Crystal	Case	Functional	Remark	Thermochemical threshold at 0 K [eV]
gas-phase ion-pair formation e⁻ + Mo(NtBu)Me → Mo(NtBu)⁺ + CH3⁻ + e⁻	-	PBE0-D3(BJ)//ωB97X-D3(BJ)	not checked against measurements	8.82
gas-phase dissociative electron attachment e⁻ + AuMe(C2H4) → Au(C2H4)⁻ (as loosely held pieces) + CH3	-	B2GP-PLYP-D3(BJ)//ωB97X-D3(BJ)	not checked against measurements	1.49
the gas-phase dissociative electron attachment e⁻ + Ga(SiH3)3 → Ga(SiH3)2⁻ + SiH3	-	ωB97M-V//ωB97X-D3(BJ)	not checked against measurements	0.91
NI2 + I⁻ channel of DEA to gaseous NI3	-	ωB97M-V//ωB97X-D3(BJ)	not checked against measurements	-1.98
gas-phase dissociative ionization e⁻ + GeH3(NHtBu) → GeH3⁺ + NHtBu + 2 e⁻	-	r2SCAN-D4//ωB97X-D3(BJ)	not checked against measurements	11.18
BHI + I⁻ channel of DEA to gaseous BHI2	-	B2GP-PLYP-D3(BJ)//ωB97X-D3(BJ)	not checked against measurements	0.58
TaH + O⁺ + 2e⁻ channel in the electron ionization of gas-phase Ta(O)H	-	B2GP-PLYP-D3(BJ)//ωB97X-D3(BJ)	not checked against measurements; includes a large, rough spin-orbit shift; a ground state's spin is unsure	21.82
the gas-phase dissociative ionization e⁻ + AlMe → Al + CH3⁺ + 2 e⁻	-	r2SCAN-D4//ωB97X-D3(BJ)	not checked against measurements	12.95
Mn(CO)3 + Br⁺ + 2e⁻ channel in the electron ionization of gas-phase MnBr(CO)3	-	B2GP-PLYP-D3(BJ)//ωB97X-D3(BJ)	not checked against measurements; spin-contaminated	16.06
gas-phase dissociative ionization e⁻ + Rh(hfac)(CO)2 → Rh(CO)2⁺ + hfac + 2 e⁻	hfac: hexafluoroacetylacetonato	r2SCAN-D4//ωB97X-D3(BJ)	not checked against measurements; a ground state's spin is unsure	12.50
gas-phase dissociative electron attachment e⁻ + nOctSH → CH3CH2CH2CH2CH2CH2CH2CHSH + H⁻	parent molecule: 1-octanethiol	ωB97M-V//ωB97X-D3(BJ)	not checked against measurements	3.20
gas-phase dissociative ionization e⁻ + SiCl(OMe)3 → Si(OMe)3 + Cl⁺ + 2 e⁻	-	ωB97M-V//ωB97X-D3(BJ)	not checked against measurements	18.25